| Crystal | Space group | Functional | Unscreened plasma energy of the conduction electrons [eV] | Position of the lowest plasmon resonance [eV] | Solar absorptivity of the opaque material [%] | VLT (10 nm film) [%] | Hyperbolic bandwidth [eV] | Average interband dielectric loss factor ε″ over the 800–2500 nm band |
|---|---|---|---|---|---|---|---|---|
| CaYIn2 | P4/mmm | r2SCAN meta-GGA | 4.71 | 11.93 | 40 | 18 | 0.00 | 21 |